First-principles data

ordered ReS₀.₅Se₁.₅ (P3̄m1, no. 164) by r²SCAN+D3(BJ) (remark: doubtful: it relaxed to a cell whose proportions differ from the given one's by over 8%) → density of states within about 0.4 eV of the Fermi level 0.812 states/eV per atom
cobalt pentlandite (Co₉S₈), under uniaxial strain of -2% in the [001] direction by DFT-r2SCAN → density of states within about 0.4 eV of the Fermi level 0.406 states/eV per atom, energy relative to the unstrained cell 3.800 meV/atom, uniaxial stress, positive in tension -4.471 GPa